Computed values

According to PBEsol + Landauer transport, the boundary in a bicrystal of WC-type MoP twinned on (101̄4) (remark: the same calculation in r2SCAN missed its lab check on pure metals' clean boundaries; a lower structure may exist) has an area-normalized resistance of 1.72 fΩ m², a mean electron reflectivity of 56.2 % and an area-normalised Landauer conductance, G/A of 0.3271 ×10¹⁵ S/m². At the PBEsol + Landauer transport level, the W2N (fcc metal with ordered N in half of its octahedral holes)(001) / fcc Rh(111) junction (bottom-to-top order, 5:15 surface-cell match, maximum strain 1.5%, 4° twist between close-packed rows of successive crystals) (remark: the same calculation in r2SCAN missed its lab check on sharp joins of pure metals; an idealized interface; may not be converged) shows an area-normalized resistance of 2.11 fΩ m², an average reflection probability for electrons incident from the lower W₂N of 55.2 %, an average reflection probability R for electrons incident from the upper Rh side of 85.1 % and an area-normalised Landauer conductance, G/A of 0.3329 ×10¹⁵ S/m². According to PBEsol + Landauer transport, the Si-terminated fluorite NiSi2(111) / 4 atomic planes of hcp Ru(0001) / Si-terminated fluorite NiSi2(111) junction (lowest layer named first, shared in-plane supercell holding 7:13:7 surface cells, peak strain 2.2%, angle between close-packed rows across the lower interface 5°, across the upper 5°, metal on both sides oriented alike) (remark: the same calculation in r2SCAN missed its lab check on sharp joins of pure metals; an idealized interface) has an area-normalized resistance of 3.53 fΩ m², a mean electron reflectivity of 69.3 % and an area-normalised Landauer conductance, G/A of 0.1964 ×10¹⁵ S/m². At the PBEsol+SOC + Landauer transport level, the Σ55 (9-52)[11-2] symmetric tilt grain boundary in bcc Ta (remark: the same calculation in r2SCAN missed its lab check; may depend on the cell's size) shows an area-normalized resistance of 1.09 fΩ m², a mean electron reflectivity of 65.8 % and an area-normalised Landauer conductance, G/A of 0.6050 ×10¹⁵ S/m². At the LAK + Landauer transport level, the Σ83 (735)[11-2] symmetric tilt grain boundary in fcc Ag (remark: the same calculation in r2SCAN missed its lab check) shows an area-normalized resistance of 0.209 fΩ m², a mean electron reflectivity of 15.5 % and an area-normalised Landauer conductance, G/A of 0.7431 ×10¹⁵ S/m². At the PBEsol + Landauer transport level, the fcc Cu(111) / one sheet of 2H-MoS2 / fcc Cu(111) junction (listed from the bottom up, matched at 19:12:19 surface cells, strained by up to 0.1%, each crystal's close-packed rows turned from the last one's by 7° then 7°, the two leads twinned, taking the sheet's zigzag rows) (remark: the same calculation in r2SCAN missed its lab check on sharp joins of pure metals; an idealized interface) shows an area-normalized resistance of 2.54 fΩ m², a mean electron reflectivity of 74.0 % and an area-normalised Landauer conductance, G/A of 0.2913 ×10¹⁵ S/m². According to LAK + Landauer transport, the C54 TiSi2(001) / 4 atomic planes of bcc W(110) / C54 TiSi2(001) junction (bottom → top, 4:11:4 in-plane cells, strain ε_max = 2.2%, twist between close-packed rows θ_12 = 13° and θ_23 = 13°, a < b < c) (remark: the same calculation in r2SCAN missed its lab check on sharp joins of pure metals; an idealized interface) has an area-normalized resistance of 2.96 fΩ m², a mean electron reflectivity of 61.2 % and an area-normalised Landauer conductance, G/A of 0.2069 ×10¹⁵ S/m². At the LAK + Landauer transport level, the fcc iridium (111) junction containing 3.5 fluorine atoms per square nanometre at the interface (aligned leads with parallel close-packed rows, layers given bottom to top) (remark: the same calculation in r2SCAN missed its lab check on sharp joins of pure metals; an idealized interface) shows an area-normalized resistance of 0.513 fΩ m², a mean electron reflectivity of 48.8 % and an area-normalised Landauer conductance, G/A of 0.9518 ×10¹⁵ S/m². According to PBEsol + Landauer transport, the Σ29 (423)[11-2] symmetric tilt grain boundary in bcc W (remark: the same calculation in r2SCAN missed its lab check) has an area-normalized resistance of 1.43 fΩ m², a mean electron reflectivity of 56.9 % and an area-normalised Landauer conductance, G/A of 0.3966 ×10¹⁵ S/m². According to r2SCAN + Landauer transport, 4 atomic planes of cubic (rock-salt) TaN(001) sandwiched between two fcc Rh(111) electrodes (layers given from bottom to top, coincidence supercell of 15:10:15 surface cells, strain ≤ 2.2%, close-packed directions rotated by 4° then 4° from one crystal to the next, leads in twin orientation) (remark: this method missed its lab check on sharp joins of pure metals; an idealized interface; it has moments that may be an artifact) has an area-normalized resistance of 5.10 fΩ m², a mean electron reflectivity of 91.8 % and an area-normalised Landauer conductance, G/A of 0.1802 ×10¹⁵ S/m². According to PBEsol + Landauer transport, the Σ51 (117)[1-10] symmetric tilt grain boundary in bcc Mo (remark: the same calculation in r2SCAN missed its lab check) has an area-normalized resistance of 0.672 fΩ m², a mean electron reflectivity of 46.1 % and an area-normalised Landauer conductance, G/A of 0.6865 ×10¹⁵ S/m². According to LAK + Landauer transport, the Al-rich antiphase boundary on (1 0 0) with displacement vector 1/2[1 -1 0] in L12 Al3Sc (remark: the same calculation in r2SCAN missed its lab check on pure metals' clean boundaries) has an area-normalized resistance of 1.38 fΩ m², a mean electron reflectivity of 44.4 % and an area-normalised Landauer conductance, G/A of 0.3230 ×10¹⁵ S/m².